We ran r2SCAN ΔSCF on r2SCAN+rVV10 geometries on a C atom (in C2H5Zn; bonded to 3 H and C) of reacted ZnEt2 (split into C2H5Zn (on Ru) and C2H5 (on Ru)) on (0001) face of ruthenium with 25% of its hcp hollows filled by oxygen in a 2×2 superstructure (adsorbed at a surface density of 0.57 × 10¹⁴ per cm²) (remark: its lab check passed, but had no case like this; other products may be lower) and found that its core-level C 1s binding energy (from the Fermi level, calibrated to one measured line) is 284.00 eV.

We ran LAK with a full core hole on r2SCAN geometries on an O atom (neighbours Ga at 1.85 Å (which has 4 O), Ga at 1.95 Å (5 O), Zn at 2.10 Å (4 O), In at 2.24 Å (5 O); 2.92 Å from the defect) at an O vacancy (charge +2; the missing O was bonded to 2 In and 1 Ga; nearest metals In at 2.6 Å, In at 2.6 Å, Zn at 2.8 Å, In at 2.9 Å and Ga at 3.1 Å) in melt-quenched amorphous InGaZnO$_{4}$ (quench rate 270 K/ps) (broadening = 1 eV, energy calibrated to expt. ZnO peak) (remark: not checked against measurements; a learned potential made the glass) and found that its peak cross-section of the O K-edge absorption (1st of 3 peaks) is 1.47 Mb, its peak cross-section of the O K-edge absorption (2nd of 3 peaks) is 0.57 Mb and its peak cross-section of the O K-edge absorption (3rd of 3 peaks) is 0.47 Mb.

We ran r²SCAN on an O atom (neighbours Ga at 1.86 Å (which has 3 O), Ga at 1.89 Å (4 O), Zn at 1.99 Å (4 O); H at 2.16 Å; 2.16 Å from the defect) at an O vacancy with one H 3.9 Å away (charge -1; as H on metal; the missing O was bonded to 3 Ga; the metals nearest to the vacant site are Ga at 1.3 Å, Ga at 1.5 Å, Zn at 1.8 Å, Zn at 3.2 Å and Zn at 3.3 Å) in Ga-Zn-O in the amorphous phase (Ga:Zn at. ratio 1:1) (remark: not checked against measurements; a learned potential made the glass; metals trap two of the electrons; without the cell's charged background, about 0.2 eV higher per unit of positive charge; with the core hole its sign may differ) and found that its initial-state O 1s binding-energy shift (relative to its element's mean in the defect-free film) is -0.08 eV and its initial-state O 1s binding-energy shift (relative to the same atom without the defect) is -0.74 eV.

We ran HSE06 on Sc on Mg's site next to interstitial H in MgO [Fm-3m] (charge +1, spin 1/2, about C3v symmetry, nucleus: Sc with 1 H at 1.93 Å and 6 O at 2.11 to 2.13 Å, part of the defect, 1.93 Å from the atom with the most spin) (remark: this charge is never the stable one) and found that its net spin on the atom (in its Voronoi cell) is 0.044 electrons, its net p spin on the atom (in its PAW sphere) is 0.004 electrons and its net d spin on the atom (in its PAW sphere) is 0.063 electrons.

We ran PBE0-D3(BJ)/SMD//B3LYP-D4 with no outer waters on the aqueous conversion of [Sc(C2H4NO2)(OH)(H2O)4]⁺ (pentagonal bipyramidal, singlet, ligand bound by 1 amine N and 1 carboxyl O) to [Sc(C2H5NO2)(OH)2(H2O)3]⁺ (octahedral, singlet, ligand bound by 1 carboxyl O, protonated at amine N) (balanced by liquid water; ligand, in any protonation state: glycinate) (remark: not checked against measurements) and found that its standard Gibbs energy change at 25 °C is 4.1 kJ/mol.

When an Al-on-N antisite in 2H-AlN (total magnetic moment 2 μB for q = 0 and 1 μB for q = -1) is calculated with DD-r2SCAN (remark: such values missed their lab check), the relaxation energy (charge 0, from the geometry of charge -1) is 0.71 eV, the Huang Rhys factor (charge 0, from the geometry of charge -1) is 13, the effective phonon energy (charge 0, along the 0/-1 configuration coordinate) is 44 meV, the relaxation energy (charge -1, from the geometry of charge 0) is 0.70 eV, the Huang Rhys factor (charge -1, from the geometry of charge 0) is 13 and the effective phonon energy (charge -1, along the 0/-1 configuration coordinate) is 44 meV.

When an O vacancy with added H and F near the interface of HfO2/SiO2 on Si(001) (interface 1 (upper Si(001) against SiO$_{2}$) + 0.1 Å into a-SiO$_{2}$) is calculated with HSE06 (remark: one site in one model), the net spin moment (charge state 0) is 0.00 μB.

When an unsupported 0.43-nm-thick nanosheet with (111) faces, made of cubic AlIr [Pm$\bar{3}$m, No. 221] (5-atomic-layer slab, Al termination on both surfaces, 300 K, current ∥ [10$\bar{1}$]) is calculated with PBEsol + non-self-consistent spin-orbit coupling on rescaled r2SCAN geometries (remark: not checked against measurements), the ballistic conductance per width is 3.36 G₀/nm, the ballistic conductance per cross-sectional area is 0.604 ×10¹⁵ S/m², the ratio to the bulk's ballistic conductance per area is 1.97 and the ratio to the bulk's conductivity (at the same constant relaxation time) is 0.827.

We ran PBEsol on HSE06 geometries on the Fe–F complex (Fe$_\text{Ga}$–F$_\text{i}$) in α-GaN (charge -1, spin 5/2, about Cs symmetry, nucleus: Ga with 4 N at 1.94 to 1.96 Å, 3.2 Å from the atom with the most spin, mean of 3 alike) (remark: the isotropic part lacks core polarization) and found that its isotropic ⁶⁹Ga hyperfine coupling a is 9.90 MHz and its axial ⁶⁹Ga hyperfine coupling b (A∥ = a + 2b) is 1.13 MHz.

When zinc and silicon co-doped Al$_{0.67}$Sc$_{0.33}$N, rocksalt phase, at 4.17% and 4.17% of the cation sites, respectively (no applied stress, one SQS realization with cell contents Al$_{28}$Sc$_{16}$Si$_{2}$Zn$_{2}$N$_{48}$) is calculated with r2SCAN+rVV10, the mean Bader charge of Al is 2.52 e, the mean Bader charge of Sc is 1.89 e, the mean Bader charge of Zn is 1.15 e, the mean Bader charge of Si is 3.07 e and the mean Bader charge of N is -2.28 e.

When the third transition state in the aqueous cleavage of the B-O bond of B(OH)2-OSi(OH)3 (a cluster model of borosilicate glass) by water (6 further explicit waters, in pure water, associative path; at this point: H transfer) is calculated with B3LYP-D4/C-PCM, the B-O distance (bond to the leaving group) is 1.564 Å and the magnitude of the imaginary frequency is 472 cm-1.

When a Cl atom (bonded to 3 Pt of the surface) of the adsorbed product of the step SiH2Cl2 → SiH2Cl* + Cl* on pristine Pt(111) (adsorbed at a surface density of 0.94 × 10¹⁴ per cm²) is calculated with PBEsol ΔSCF on r2SCAN+rVV10 geometries (remark: its lab check passed, but had no case like this; the program warned about the relaxation's electronic state; the product may have lower forms), the core-level Cl 2p3/2 binding energy (from the Fermi level, calibrated to one measured line) is 198.56 eV.

We ran transition-state theory with Eckart tunneling on PBE0-D3(BJ)//ωB97X-D3(BJ) on the gas-phase abstraction Nb((CH3)3CN)(N(CH3)2)3 + CH3 → Nb(CH3C(CH2)(CH3)N)(N(CH3)2)3 + CH4 (remark: not checked against measurements) and found that its log10 of the rate constant in cm³ molecule⁻¹ s⁻¹ (100 °C, high-pressure limit) is -17.4, its log10 of the rate constant in cm³ molecule⁻¹ s⁻¹ (200 °C, high-pressure limit) is -16.6, its log10 of the rate constant in cm³ molecule⁻¹ s⁻¹ (300 °C, high-pressure limit) is -16.0 and its log10 of the rate constant in cm³ molecule⁻¹ s⁻¹ (400 °C, high-pressure limit) is -15.5.

We ran HSE06-D3(BJ)//r2SCAN+rVV10 on the ligand transfer F* + GaCl3 → Cl* + GaFCl2, which hands Cl to a top Hf atom (originally bonded to 5 F and 1 O) on amorphous HfO$_{2}$ with 6.7 F/nm² (A = 1.19 nm² per surface cell) (remark: not checked against measurements; one patch of a glass that a learned potential made; the surface is metastable, as it has a lower form) and found that its adsorption energy before reaction (negative if bound) is -1.70 eV, its reaction energy (from the separated reactants to the separated products) is 0.56 eV, its reaction energy (from the separated reactants to the adsorbed products, before desorption) is -1.15 eV and its desorption energy of the gaseous product is 1.71 eV.

When germanium diffusion along the CSL heterointerface of Cu(111) and N-terminated TaN(0001) in the WC structure (lattices matched 4:3 by surface cells, in-plane rotation 30°, TaN lattice strained to fit by -0.6% and -0.6%) is calculated with PBEsol (remark: the same calculation in r2SCAN missed its lab check; an idealized interface), the migration barrier of the pair of substitutional Ge and a vacancy on Cu sites (along [-101]) is 1.02 eV and the migration barrier of the pair of substitutional Ge and a vacancy on Cu sites (along [1-21]) is 1.02 eV.

We ran HSE06 on interstitial H near the interface of amorphous La2O3 on amorphous SiO2 (3.5 Å into the amorphous SiO2 from interface 2, bonded to 1 O at charge +1, bonded to 1 Si at charge -1, Fermi level at the VBM of amorphous La2O3, against H2 molecules) (remark: one site in one model; not checked against measurements) and found that its formation energy (charge 0) is 2.32 eV.

When aqueous Sc-N scission with HF as the etching species (ScCl$_{2}$(H$_{2}$O)-NHSc(OH)$_{2}$(H$_{2}$O) cluster for ScN) (3 additional explicit waters, etchant concentration 1 mol/L, via initial coordination of the entering group to the metal) is calculated with PBE0-D3(BJ)/SMD//B3LYP-D4 (remark: this method missed its lab check; the metal has fewer neighbors than in many solids, so may react far more easily than its film; the metal may hold too few waters; ωB97M-V's barriers on metals are below measured ones; forms with a further bridge, which can be much lower, were left out), the Gibbs energy barrier at 25 °C (largest rise from the reactants or any minimum reached first) is 58.7 kJ/mol and the log10 of the Eyring rate per bond in s⁻¹ (25 °C, 1 mol/L of etchant) is 2.5.

We ran HSE06 on r2SCAN+rVV10 geometries on lithium and tantalum co-doped AlN, rocksalt phase, at 8.33% and 8.33% of the cation sites, respectively (no applied stress, one SQS realization with cell contents Al$_{40}$Li$_{4}$Ta$_{4}$N$_{48}$) (remark: the same calculation in r2SCAN+rVV10 missed its lab check) and found that its energy relative to the wurtzite phase is 93.6 meV per formula unit.

When a Zn atom (bonded to 4 O; 3.88 Å from the defect) at interstitial H (charge +1; as a hydroxyl; nearest metals In at 2.6 Å, In at 2.7 Å, In at 3.0 Å, In at 3.1 Å and In at 3.1 Å) in In-Zn-O in the amorphous phase (In:Zn at. ratio 2:1) is calculated with LAK on r2SCAN geometries (remark: such values missed their lab check; a learned potential made the glass; includes a lasting rearrangement of the glass), the quadrupole coupling C_Q of ⁶⁷Zn is -19.8 MHz.

We ran PBEsol on HSE06 geometries on the As–vacancy complex (As$_\text{Ge}$–V$_\text{Ge}$) in diamond-cubic Ge [Fd$\bar{3}$m, No. 227] (at the measured lattice, charge -2, spin 1/2, about Cs symmetry, nucleus: Ge with 4 Ge at 2.46 to 2.53 Å, 2.53 Å from the atom with the most spin, mean of 2 alike) (remark: probably depends on the cell's size; sensitive to the k-mesh) and found that its net spin on the atom (in its Voronoi cell) is 0.052 electrons.

When a gain peak (mostly the O-H stretch of weakly hydrogen-bonded OH bonded to Si) in the infrared difference spectrum (after less before, reacting groups only, field normal to the surface, 20 cm-1 line width) of the step O-H* + SiMe3(NMe2) → O-SiMe3* + HNMe2 on (101) surface of α-cristobalite SiO$_{2}$ with 4.9 Q³ silanols/nm² (A$_{cell}$ = 1.6 nm²) is calculated with r2SCAN+rVV10 (remark: not checked against measurements; the product may have lower forms), the infrared intensity gained (per cell, as that of one line of the same height) is 71 km/mol.

When the B–Be complex (B$_\text{Si}$–Be$_\text{Si}$) in 4H-CSi (4H polytype, charge -1, C1 symmetry, atom: the defect's B, with 4 C as neighbours) is calculated with r²SCAN, the on-site force constant (stiffest axis, with all other atoms held) is 24.5 eV/Å², the on-site force constant (middle axis, with all other atoms held) is 17.3 eV/Å² and the on-site force constant (softest axis, with all other atoms held) is 7.46 eV/Å².

When Cr on B's site in BN [F-43m] (charge -1, spin 2, about Cs symmetry, nucleus: B with 4 N at 1.51 to 1.58 Å, 2.61 Å from the atom with the most spin, mean of 2 alike) is calculated with r2SCAN on HSE06 geometries (remark: in a test radical the isotropic part was over 25% off the all-electron value), the isotropic ¹¹B hyperfine coupling a is 4.96 MHz and the axial ¹¹B hyperfine coupling b (A∥ = a + 2b) is 1.10 MHz.

When an atom of zinc in place of silicon at the coincidence boundary between the Si-terminated (111) face of CoSi$_{2}$ and (0001)-oriented β-Si$_{3}$N$_{4}$ (solute replacing Si, d = 0.7 Å from the interface plane, solute density 1/0.49 nm⁻², coincidence cell 4:1, twist 0°, ε(Si$_{3}$N$_{4}$) = -1.2%, -1.2%) is calculated with r²SCAN (remark: not checked against measurements; an idealized interface, with no sites tried inside the Si3N4; depends on the coverage, as the cell is narrow), the segregation energy from a substitutional site in bulk CoSi2 (negative if bound) is -0.11 eV.